Computed values

According to rev-vdW-DF2, the H2O2* → 2 OH* step on Ir(111) bearing an adlayer of 2.9 PF3/nm² (1.03 nm² of surface per periodic cell) has a d_TS(O–O) of the breaking bond of 1.62 angstrom, an absolute value of the transition-state imaginary frequency, frozen slab of 282 1/cm, a net adsorbate charge at the transition state from Bader analysis of -0.06 e and a ZPE difference between transition state and initial state of -0.03 eV.